First-principles data

compound; symmetry; system; functional; remark; surface energy [J/m²]; experiment
CoNi2; P63/mmc; (10-10) surface; DFT-r2SCAN; -; 2.3; -
CaRh3Ga2; P6/mmm; (20-21) surface; DFT-PBEsol; -; 1.6; -
Ba4Ga8Ge15 (barium gallium germanide); No. 121; (321) surface; DFT-r2SCAN; perhaps lowered by a distortion; 1.0; -
AgBiF4 (silver bismuth fluoride); No. 123; (102) surface; DFT-r2SCAN; -; 0.4; -
LuInZr2N2 (lutetium indium zirconium nitride); No. 194; (10-11) surface; DFT-r2SCAN; -; 1.6; -
ordered Na3Sb0.5P0.5 (101); No. 141; -; DFT-r2SCAN; -; 0.4; -
Al2CuPN4 (120); No. 31; -; DFT-r2SCAN; -; 2.0; -
Mn3N (manganese nitride); No. 182; (10-11) surface; DFT-r2SCAN; -; 1.6; -
CuMg2AlS4 (copper magnesium aluminum sulfide); No. 31; (120) surface; DFT-r2SCAN; -; 0.6; -
PbGe51 (lead germanide); No. 146; (10-14) surface; DFT-r2SCAN; -; 1.1; -
Y4AlO6(AsO4); Cc; (110) surface; DFT-r2SCAN; may be polar; 1.3; -
sodium aluminate (130); No. 8; -; DFT-r2SCAN; may be polar; 1.3; -
thorium pyrophosphate (101); No. 4; -; DFT-r2SCAN; -; 0.7; -
PrNi4Ru intermetallic; No. 65; (221) surface; DFT-r2SCAN; -; 1.9; -
GdCe3SrRb7S12 (10-1); No. 3; -; r2SCAN+rVV10; may be polar; 0.5; -
AgBa2Li2AsTe2 (0001); No. 194; -; r2SCAN+rVV10; -; 0.3; -
Os4ZnAl6Ge; P2; (001) surface; DFT-r2SCAN; -; 2.4; -
FeRhAl2; I4/mmm; (301) surface; DFT-r2SCAN; -; 2.2; -
Pt11Ge6; Imm2; (231) surface; DFT-r2SCAN; -; 1.2; -
ZnBe3Te4 (zinc beryllium telluride); No. 31; (100) surface; r2SCAN+rVV10; -; 0.5; -
Ni29Al5P5; Pmmm; (001) surface, another cut; DFT-r2SCAN; -; 2.0; -
rhombohedral sodium niobate (11-20); No. 161; -; DFT-PBEsol; -; 1.1; -
CuAu-ordered copper gallium sulfide (112); No. 115; -; r2SCAN+rVV10; -; 0.7; -
TiVGa6 intermetallic; No. 123; (112) surface; r2SCAN+rVV10; -; 1.5; -
Sc2Fe3Al intermetallic; No. 194; (10-12) surface; DFT-r2SCAN; -; 1.9; -
GdInBr6; C2; (11-2) surface; r2SCAN+rVV10; -; 0.2; -
A15 Nb3Ge; Pm-3n; (110) surface; DFT-r2SCAN; -; 2.0; -
Ca3Cd2As2Se2; R-3m; (0001) surface; r2SCAN+rVV10; -; 0.7; -
sodium (501); No. 136; -; DFT-r2SCAN; -; 0.2; Na (bcc, Im-3m): mean surface energy 0.273 J/m² (polycrystal, ultrasonic measurement)
clinopyroxene NiCaGe2O6 (11-1); -; -; r2SCAN+U; -; 1.1; -
Y2CdGa3Ge (yttrium cadmium gallium germanide); No. 63; (111) surface; DFT-r2SCAN; -; 0.9; -
CoTe3 (cobalt telluride); No. 162; (11-20) surface, spin-restricted; r2SCAN+rVV10; -; 0.6; -